{"formula": "rhombohedral CdHg3Te7Zn3", "sg": "R3m", "case": "Zn_Hg (q = 0) defect (site 2 of 3), 42-atom cell, from the pure elements", "xc": "hybrid DFT (HSE06)", "remark": "doubtful: it includes the strain energy of another functional's geometry", "formation enthalpy [eV]": -0.73}
{"formula": "rhombohedral CoIr(0001)", "sg": "R-3m", "case": "8.3 Å film", "xc": "DFT (LDA)", "remark": "doubtful: it includes the strain energy of another functional's geometry", "γ_surf [J m⁻²]": 2.88}
{"formula": "trigonal AlIn2P3", "sg": "P3m1", "xc": "DFT (r2SCAN)", "unit-cell parameter a [angstrom]": 4.073, "c [angstrom]": 19.98}
{"formula": "PdAg2", "sg": "I4/mmm", "case": "(001) surface, 11.8 Å film", "xc": "SCAN+rVV10", "γ_surf [J m⁻²]": 1.32}
{"formula": "β-P4Ru", "xc": "DFT (r2SCAN)", "calculated electronic band gap [eV]": 1.33, "experiment": "band gap 0.64 eV (h, triclinic, powder, 400 to 550 K, thermal gap, twice the resistivity activation energy, resistivity vs temperature)"}
{"formula": "cubic IrMnSnTi", "sg": "F-43m", "xc": "MGGAC", "calculated direct band gap [eV]": 1.042}
{"formula": "rhombohedral Ir2PdY4(10-11)", "sg": "R-3m", "case": "4.1 Å film", "xc": "r2SCAN+D3(BJ)-ATM", "DOS near EF (about ±0.2 eV) [states/eV per atom]": 0.710}
{"formula": "Zr2Ti5NiSi8", "sg": "Pm", "xc": "vdW-DF-cx", "DOS near EF (about ±0.4 eV) [states/eV per atom]": 0.549}
{"formula": "monoclinic Bi2O4Sr", "sg": "C2/m", "xc": "ωB97X", "calculated maximum gap around the Fermi energy [eV]": 8.566, "calculated occupied-unoccupied gap [eV]": 8.566}
{"formula": "Hf2TiSe4Te2", "sg": "Cm", "case": "sheet, 2 layers", "xc": "rVV10", "DOS near EF (about ±0.2 eV) [states/eV per atom]": 0.285}
{"formula": "hexagonal CuGe2La2Pd(11-20)", "sg": "P-6m2", "case": "8.6 Å film", "xc": "TASK", "work function Φ [eV]": 3.41}
{"formula": "trigonal Al8AsSb7", "sg": "P3m1", "case": "Se_Sb defect (site 2 of 7), 1 in 21", "xc": "PET-OMAD-S (machine-learned potential)", "substitutional energy [eV]": -0.74}